First-principles data

Q: What does ωB97X-D3(BJ) give for an intermediate of the gas-phase addition MoO2(acac)2 + BCl3 → MoO(BCl2O)(acac)2Cl (singlet, with both the old and the new bonds; acac: acetylacetonate)?
A: The B-Cl internuclear distance for the bond broken in going from reactants to products is 2.03 Å, the Mayer bond order of the reaction's scissile B–Cl bond is 0.61, the d(Mo–Cl) for the bond formed by the reaction is 2.53 Å, the Mayer bond order of the Mo–Cl bond formed in the reaction is 0.73, the d(B–O) for the bond formed by the reaction is 1.42 Å and the Mayer bond order of the B–O bond formed in the reaction is 1.04.

Q: What does ωB97X-D3(BJ) give for the gas-phase ligand exchange BBr3 + Al(CH3)2Cl → BBr2Cl + Al(CH3)2Br?
A: The new B–Cl bond length in the first product is 1.73 Å, the first-product Mayer bond order for the newly created B–Cl bond is 1.36, the B Hirshfeld charge (first product) is 0.11 e, the Al-Br bond length in the second product (bond formed by the reaction) is 2.27 Å, the MBO(Al–Br) for the new bond in the second product is 1.12 and the Hirshfeld charge on Al in the second product is 0.55 e.

Q: What does ωB97X-D3(BJ) give for the transition state of the gas-phase ligand exchange SnHCl3 + BH3 → SnH2Cl2 + BH2Cl (singlet path)?
A: The distance between the B and Cl atoms of the bond being made is 1.97 Å and the Mayer bond order of the forming B-Cl bond is 0.76.